Calculated properties

1. YZrAs in I4/mmm: GGA-PBEsol density of states within about 0.4 eV of the Fermi energy 0.806 states/eV per atom
2. Pt6YMg in P4/mmm, Pt_Y⁰ defect, 32-atom simulation cell: GGA-PBEsol density of states within about 0.4 eV of the Fermi energy 0.807 states/eV per atom
3. Au7Ag2In2 in C2/m, neutral Ag-on-Au antisite (10-fold site), 33-atom cell: HISS density of states within about 0.4 eV of the Fermi energy 0.258 states/eV per atom
4. Y3LaTe4 in Cmmm, V_Y⁰ defect (site 1 of 2), 48-atom simulation cell: rev-vdW-DF2 density of states within about 0.4 eV of the Fermi energy 0.574 states/eV per atom
5. V2W2S5Te3 in Pm: rVV10 density of states within about 0.4 eV of the Fermi energy 0.584 states/eV per atom
6. Au7Ni in Fm-3m, Pd_Au defect (next to 10 Au and 2 Ni), site fraction 1/28: r2SCAN+SOC (remark: doubtful) density of states within about 0.4 eV of the Fermi energy 0.508 states/eV per atom
7. BaPdAgSb2 in P4/nmm, neutral Ba vacancy, 30-atom cell: r²SCAN density of states within about 0.4 eV of the Fermi energy 0.410 states/eV per atom
8. CaAuCuGe2 in I-4m2, neutral Au vacancy, 25-atom cell: AM05 density of states within about 0.4 eV of the Fermi energy 0.374 states/eV per atom
9. Mg4Pd9AuP4 in Cmmm, middle pair: HSE density of states within about 0.4 eV of the Fermi energy 0.182 states/eV per atom
10. V4Mo3Co in P4/mmm, Mn substituting for Mo (8-fold site), 1 in 12: r²SCAN density of states within about 0.4 eV of the Fermi energy 0.770 states/eV per atom, spin polarization near EF 20.58 %, net spin magnetisation per cell 6.59 Bohr magnetons, largest local spin magnetic moment μ_spin 2.067 Bohr magnetons
11. VNbF6 in Fm-3m, v_Nb⁰ defect, 32-atom simulation cell: r²SCAN (remark: not the ground state; doubtful: the run may have ended in a false, metastable or unconverged electronic or spin state) density of states within about 0.4 eV of the Fermi energy 0.533 states/eV per atom, spin polarization near EF 97.99 %
12. Zr2Ti4C5 in R-3m, V_C⁰ defect (5-fold site), 33-atom simulation cell: HSE density of states within about 0.4 eV of the Fermi energy 0.436 states/eV per atom
13. CuMoNb2 in P4/mmm, Hf_Mo defect, site fraction 1/8: r2SCAN+SOC density of states within about 0.4 eV of the Fermi energy 0.783 states/eV per atom
14. La3YAg4O4 in I4mm: r²SCAN density of states within about 0.4 eV of the Fermi energy 0.210 states/eV per atom, excess enthalpy over a mechanical mixture of P4/nmm LaAgO and P4/nmm YAgO 5.284 meV/atom
15. NiNb3S6 in P6322, Ga_Ni defect, site fraction 1/4: GGA-PBEsol density of states within about 0.4 eV of the Fermi energy 0.469 states/eV per atom, spin polarization near EF 0.19 %, net spin magnetisation per cell 3.928 Bohr magnetons, largest local spin magnetic moment μ_spin 0.694 Bohr magnetons
16. AlNiPd4P in P4/mmm, V_Ni⁰ defect, 28-atom simulation cell: GGA-PBEsol density of states within about 0.4 eV of the Fermi energy 0.271 states/eV per atom